First-principles data

Formula, Case, Theory, Remark, (+3/+2) charge transition level above the VBM of amorphous Si3N4 [eV]
interstitial B near the interface of SiO2 on Si3N4, "1.1 Å into the amorphous Si3N4 from interface 2, bonded to 1 N + 2 O at charge +3, bonded to 1 N + 1 O + 1 Si at charge -1", HISS, one site in one model; a metastable level in HSE06; includes a wider rearrangement of the stack; its rebonding leaves an atom further out short of a bond; the defect moves or rebonds away from this site; the same calculation in HSE06 missed its lab check, 2.25